Simulation summary

the reaction TiCl4* + SiI3* → TiCl3* + SiClI3* on Si-terminated C49-TiSi2(021) (axes a < c < b) / rev-vdW-DF2 (remark: close to its periodic image, so may depend on the cell's size; DFT didn't follow the whole path) / stretched Ti-Cl bond length in the TS geometry (bond breaking): 2.29 Å / Cl···Si distance in the TS geometry (bond making): 3.37 Å / ν‡ (magnitude of the imaginary frequency, fixed slab): 39 cm^-1 / net atomic Bader charges summed over the adsorbate in the transition state: -0.60 e / zero-point energy correction to the forward activation energy: 0.00 eV
gas-phase reaction IrF<sub>6</sub> + HI → IrF<sub>5</sub>I + HF / transition-state theory with Eckart tunneling on CCSD(T)//ωB97X-D3(BJ) (remark: the same calculation in ωB97M-V missed its lab check on rates; overstated, as the saddle lies below the reactants; strong spin-orbit coupling is left out; its basis overbinds saddles with such heavy atoms, so the barrier is probably too low) / log₁₀ of the rate coefficient in cm³ molecule⁻¹ s⁻¹ at 100 °C in the high-pressure limit: -15.4 / log₁₀ of the rate coefficient in cm³ molecule⁻¹ s⁻¹ at 200 °C in the high-pressure limit: -14.6 / log₁₀ of the rate coefficient in cm³ molecule⁻¹ s⁻¹ at 300 °C in the high-pressure limit: -14.0 / log₁₀ of the rate coefficient in cm³ molecule⁻¹ s⁻¹ at 400 °C in the high-pressure limit: -13.5
a free-standing (101) film of 6 cation layers cut from tetragonal (P42/nmc) HfO2, indexed on a 3.6 × 3.6 × 5.2 Å cell, bare, doped with 1 Ta for Hf and 1 N for O per 45 Å² cell, dopants in the outermost cation layer / r2SCAN on r2SCAN+rVV10 geometries (remark: the same calculation in r2SCAN+rVV10 missed its lab check; the doped film is only metastable; the doped film is only metastable with the dopants in the middle) / segregation energy from the film's middle (negative if favorable): -0.396 eV per Ta
reaction MoF<sub>6</sub>* + B* → MoF<sub>5</sub>* + BF* on the Mo(321) surface / harmonic transition-state theory on r2SCAN+rVV10//rev-vdW-DF2 (remark: the same calculation in rev-vdW-DF2 missed its lab check on barriers; only an estimate, as no saddle converged; a reactant or product has no intact minimum) / log10 of the reverse reaction rate per site in s⁻¹ at unit coverages and 300 °C: -14.4
wurtzite Al<sub>0.67</sub>Sc<sub>0.33</sub>N with Ca on 6.25% of the cation sites and compensating vacancies on 2.08% of the N sites, 0 GPa, Al<sub>29</sub>Sc<sub>16</sub>Ca<sub>3</sub>N<sub>47</sub> quasirandom supercell, single configuration / PBEsol (remark: the same calculation in r2SCAN+rVV10 missed its lab check) / square of the thickness-mode electromechanical coupling factor k<sub>t</sub>: 22.6 %
slab of hexagonal wurtzite ZnO(0001) in contact on both sides with the (0001) surface of short-circuited ruthenium electrodes, 8 cation planes thick, hcp Ru strained to fit the film, abrupt single-domain model / PBEsol with a finer k-mesh on r2SCAN+rVV10 geometries (remark: the same calculation in r2SCAN+rVV10 missed its lab check; carriers spilled into the film in r2SCAN+rVV10, so barriers and fields reflect a pinned band edge, not the interface; includes any change in the interface's bonding) / Φ<sub>n</sub>(P away from electrode) − Φ<sub>n</sub>(P toward electrode): -0.83 eV
amorphous indium-zinc oxide (1:1 In:Zn), In atom (bonded to 6 O; 3.81 Å from the defect) at interstitial H (charge -1; as a hydroxyl; nearest metals In at 2.6 Å, In at 2.6 Å, Zn at 2.7 Å, In at 2.7 Å and In at 2.9 Å) / LAK on r2SCAN geometries (remark: such values missed their lab check, which had only other elements; a learned potential made the glass; it may ionize in a larger cell; metals trap two of the electrons, and in HSE06 such forms are almost never as stable as charge +1) / ¹¹⁵In quadrupolar coupling constant C_Q: 127 MHz
ordered In<sub>0.125</sub>Al<sub>0.875</sub>N in Cm, Mn<sub>Al</sub> center, atomically ordered alloy, substitution at the 4b Wyckoff site, 4 neighbouring N atoms, average site–N distance 1.90 Å / DD-RSH-CAM (remark: this method missed its lab check) / q<sub>min</sub> (lowest stable charge state): -1 e
reaction Co(Cp)* + H* → Co* + CpH* on Co(0001) / optB88-vdW//rev-vdW-DF2 (remark: the same calculation in rev-vdW-DF2 missed its lab check; only an estimate, as no saddle converged) / activation energy relative to the separately adsorbed reactants: 1.42 eV
decomposition of adsorbed CHCHCCO to adsorbed C<sub>2</sub>H<sub>2</sub> and adsorbed CCO on the Cu(111) surface / harmonic transition-state theory on RPBE//rev-vdW-DF2 / log₁₀ of the forward rate constant k<sub>f</sub> (s⁻¹) at 200 °C: -0.3 / log₁₀ of the forward rate constant k<sub>f</sub> (s⁻¹) at 300 °C: 2.0 / log₁₀ of the forward rate constant k<sub>f</sub> (s⁻¹) at 400 °C: 3.6 / log10 of the reverse reaction rate per site in s⁻¹ at unit coverages and 300 °C: 3.3
CH<sub>3</sub>C(CH)O adsorbed on the Ni (111) facet / r2SCAN+rVV10//rev-vdW-DF2 (remark: the same calculation in rev-vdW-DF2 missed its lab check) / reaction energy to form it from the gases CH<sub>4</sub>, H<sub>2</sub>O and H<sub>2</sub>: 2.85 eV
diamond cubic Si in Fd-3m, C on Si's site next to interstitial F, charge -1 / r2SCAN (remark: such values missed their lab check; one k-point can split like atoms by about 0.3 eV; the frozen core may make Si's shifts 10 to 20% too large) / initial-state Si 2p core-level shift ΔE<sub>B</sub> with respect to the perfect crystal for the atom at 3.8 Å from the defect centre: -0.46 eV / initial-state Si 2p core-level shift ΔE<sub>B</sub> with respect to the perfect crystal for the atom at 3.9 Å from the defect centre: -0.44 eV / initial-state Si 2p core-level shift ΔE<sub>B</sub> with respect to the perfect crystal for the atom at 4.3 Å from the defect centre: -0.31 eV / average change in silicon 2p binding energy from its perfect-crystal value for 3 atoms 4.6 Å from the defect center (initial-state approximation): -0.21 eV
OH-terminated α-cristobalite SiO<sub>2</sub>(101) (4.9 single Si-OH per nm²) after uptake of 0.6 HCl per nm², 1.63 nm² supercell / r2SCAN+rVV10 / mean net atomic charge (Bader) of added H with 1 O neighbors: 0.58 e / mean H-O bond distance for added H coordinated to 1 O: 0.961 Å
Mo3Si in Pm-3n, O trapped at a vacancy of Mo, O next to 1 Si and 2 Mo, including the vacancy's formation, O taken from O2 gas, removed Mo referred to the pure element / r2SCAN (remark: not checked against measurements) / E<sub>sol</sub> (no ZPE): 0.71 eV / dissolution energy including zero-point vibrational energy: 0.73 eV
monoclinic (P21/c) ZrO2 with Al on 12.5% of the cation sites and compensating vacancies on 3.12% of the O sites, with the dopants filling adjacent cation planes in turn, normal to the polar phase's b axis, stress-free, Zr28Al4O62 cell / r2SCAN+rVV10 (remark: not checked against measurements; the monoclinic phase is strongly distorted) / B<sub>VRH</sub>: 177 GPa / shear modulus (Voigt–Reuss–Hill average): 82 GPa
amorphous mixed oxide of indium, gallium and zinc in the atomic proportions 1:3:2, O atom (bonded to 1 In, 1 Ga and 1 Zn; to 1 In, 1 Ga and 2 Zn without the defect; 3.18 Å from the defect) at an O vacancy (charge 0; the missing O was bonded to 2 In and 1 Ga; nearest metals Ga at 1.6 Å, In at 1.7 Å, In at 2.2 Å, Zn at 2.7 Å and Ga at 2.7 Å) / r2SCAN (remark: such values missed their lab check; a learned potential made the glass) / C_Q(¹⁷O): 4.63 MHz / quadrupolar asymmetry: 0.63